Calculated properties

formula & symmetry & theory & remark & result \\
\hline
IrPd2Pt9 & P4/mmm & r2SCAN meta-GGA & - & mean Bader basin volume (Ir) 14.8 Å³; mean Bader basin volume (Pd) 13.5 Å³; mean Bader basin volume (Pt) 15.5 Å³ \\
NiFe$_{2}$Hf$_{3}$ & P4/mmm & r2SCAN meta-GGA & - & nearest neighbours (Hf–Fe) 2.69 Å; nearest neighbours (Hf–Ni) 2.75 Å \\
Zn$_{2}$SrAs$_{2}$ & I4/mmm & r2SCAN meta-GGA & - & bulk modulus 57 GPa \\
IrNiSrP$_{2}$ & I$\bar{4}$m2 & r2SCAN meta-GGA & - & electrons per atom (filled shells, Ni 3d) 8.9; band centre from the Fermi level (filled shells, Ni 3d) -2.53 eV; electrons per atom (filled shells, Ir 5d) 8.0; band centre from the Fermi level (filled shells, Ir 5d) -4.17 eV; electrons per atom (filled shells, P 3p) 3.9; band centre from the Fermi level (filled shells, P 3p) -4.71 eV \\
Sn$_{6}$Co$_{4}$La & I$\bar{4}$2m & r2SCAN meta-GGA & - & resistivity times mean free path along worst axis 40.2 ×10⁻¹⁶ Ω m²; spin polarisation of current 57 % \\
Ga$_{2}$InRh$_{3}$ & P4/mmm & r2SCAN meta-GGA & - & mean Bader basin volume (Rh) 16.8 Å³; mean Bader basin volume (In) 15.2 Å³; mean Bader basin volume (Ga) 10.8 Å³ \\
Ga$_{2}$GeSe & I$\bar{4}$2d & r2SCAN shifted to the HSE06 gap & - & refractive index at long wavelengths 3.35; electronic permittivity 11.2; refractive index at 589 nm 4.13; birefringence at long wavelengths 0.074; birefringence at 589 nm 0.309; onset of direct absorption at 1 per μm 1.25 eV \\
Ga$_{2}$Zn$_{6}$Y & P4/mmm & r2SCAN meta-GGA & - & mean Bader charge (Y) 1.63 e; mean Bader charge (Zn) -0.05 e; mean Bader charge (Ga) -0.67 e \\
NbKSe$_{2}$ & P6$_{3}$/mmc & r2SCAN meta-GGA & - & nearest neighbours (Nb–Se) 2.64 Å; nearest neighbours (K–Se) 3.21 Å \\
K2Ti(IO3)6 & R-3 & HSE06 hybrid DFT & - & calculated least direct gap 4.15 eV; calculated band gap with spin-orbit coupling 3.98 eV; calculated least direct gap with spin-orbit coupling 4.12 eV \\
AlCu$_{3}$Ca$_{4}$ & Pmm2 & r2SCAN meta-GGA & - & field gradient Vzz (Al) 1.64 ×10²¹ V/m²; field gradient's asymmetry (Al) 0.43; quadrupole coupling size (Al) 5.80 MHz; highest NQR line (Al) 1.68 MHz \\
Sc3GaN & Cmcm & r2SCAN meta-GGA & metallic, and in good metals electrons carry most of the heat & bulk over shear modulus 1.38; longitudinal sound speed 7.03 km/s; transverse sound speed 4.26 km/s; mean sound speed 4.71 km/s; Debye temperature 546 K; minimum lattice thermal conductivity 1.3 W/(m K) \\
W$_{2}$La$_{2}$N$_{5}$ & P4/mmm & r2SCAN meta-GGA & - & plasma frequency 3.89 eV; rms Fermi velocity 5.91 ×10⁵ m/s; resistivity times mean free path 21.2 ×10⁻¹⁶ Ω m²; lowest plasma frequency 3.10 eV; highest plasma frequency 4.22 eV; resistivity times mean free path along best axis 19.4 ×10⁻¹⁶ Ω m² \\
Sr2Sn(OH)8 & P21/c & r2SCAN meta-GGA & - & bulk modulus 59 GPa \\
Ni4Ir2GaSi & P-4m2 & r2SCAN meta-GGA & - & site moments (Ir) 0.28 μB \\
ordered Hf$_{0.5}$Ti$_{0.5}$CuSi$_{2}$ & P4mm & r2SCAN meta-GGA & - & wavelength (dip in reflectance) 500 nm; reflectance (dip in reflectance) 48 % \\
W$_{2}$ErLiO$_{8}$ & P2/c & r2SCAN meta-GGA & - & elastic constant (C11) 207 GPa; elastic constant (C12) 64.1 GPa; elastic constant (C13) 83.0 GPa; elastic constant (C22) 124 GPa; elastic constant (C23) 67.8 GPa; elastic constant (C33) 199 GPa \\
MnZnTeSe & R3m & r2SCAN + spin-orbit coupling & - & magnetic anisotropy constant 0.14 MJ/m³; magnetic anisotropy energy 0.090 meV per magnetic atom \\
Ca3Mg3In8 & Immm & r2SCAN meta-GGA & - & states at the Fermi level 0.31 per eV per atom \\
Sn$_{3}$Pd$_{2}$Y$_{3}$ & P$\bar{6}$2m & r2SCAN meta-GGA & - & permittivity at 633 nm (ε1) -3.3; permittivity at 633 nm (ε2) 16 \\
BaSrNiGa & R3m & r2SCAN+rVV10 & - & daylight through a 10 nm film 47 %; width of hyperbolic range 0.00 eV; mean interband ε2 from 800 to 2500 nm 29 \\
CdFr$_{2}$S$_{2}$ & Ibam & r2SCAN+rVV10 shifted to the HSE06 gap & - & onset of direct absorption at 1 per μm 3.01 eV; calculated onset above band gap 0.12 eV; onset of direct absorption at 10 per μm 4.11 eV; direct absorption at 589 nm 0.00 per μm; efficiency of an ideal solar cell 0.5 μm thick by direct absorption 4.2 % \\
CrCeNa$_{2}$F$_{8}$ & P$\bar{1}$ & HSE06 hybrid DFT & - & calculated least direct gap 3.53 eV \\
Pb3EuI8 & R-3m & r2SCAN+rVV10 & - & electrons per atom (filled shells, Pb 6s) 2.0; band centre from the valence band top (filled shells, Pb 6s) -9.04 eV; electrons per atom (filled shells, Pb 6p) 1.6; electrons per atom (filled shells, Eu 5d) 1.3; electrons per atom (filled shells, Eu 4f) 7.0; band centre from the valence band top (filled shells, Eu 4f) -0.13 eV \\
AuPdRhZr & Pmmm & r2SCAN meta-GGA & - & volume 16.3 Å³ per atom \\
InAu$_{2}$Ca & P6$_{3}$/mmc & r2SCAN meta-GGA & - & absorption of a small sphere in water (400 to 700 nm) 32 μm²/μm³; absorption of a small sphere in water (700 to 1350 nm) 3.2 μm²/μm³ \\
TlGaTe2 & I4/mcm & r2SCAN+rVV10 shifted to the HSE06 gap & - & calculated onset above band gap 0.46 eV; onset of direct absorption at 10 per μm 2.14 eV; direct absorption at 589 nm 9.7 per μm; efficiency of an ideal solar cell 0.5 μm thick by direct absorption 18.9 % \\
Sn$_{2}$PtLa$_{8}$ & C2/m & r2SCAN meta-GGA & - & field gradient Vzz (Sn) 7.23 ×10²¹ V/m²; field gradient's asymmetry (Sn) 0.59 \\
Ga$_{2}$PtRh & P4/mmm & r2SCAN meta-GGA & - & resistivity times mean free path along worst axis 16.2 ×10⁻¹⁶ Ω m² \\
AgRu$_{2}$La$_{4}$ & Cc & r2SCAN meta-GGA & - & mean Bader charge (La) 1.10 e; mean Bader charge (Ru) -1.66 e; mean Bader charge (Ag) -1.09 e \\
Sn$_{5}$Co$_{6}$Sm$_{3}$ & Immm & r2SCAN meta-GGA & - & electrons per atom (filled shells, Sn 5p) 3.0; band centre from the Fermi level (filled shells, Sn 5p) -3.01 eV \\
ZnCo$_{2}$Mo & P4/mmm & r2SCAN meta-GGA & - & mean Bader charge (Mo) 0.43 e; mean Bader charge (Co) -0.25 e; mean Bader charge (Zn) 0.08 e \\